Zr2PdH2 (#139) by r2SCAN => Pd quadrupolar coupling magnitude 71.7 MHz, frequency of the uppermost Pd NQR line 21.5 MHz, electric field gradient (EFG) Vzz at hydrogen nuclei 0.06 ×10²¹ V/m², asymmetry parameter of the electric field gradient at H 0.00, H quadrupolar coupling magnitude 0.0039 MHz, frequency of the uppermost H NQR line 0.003 MHz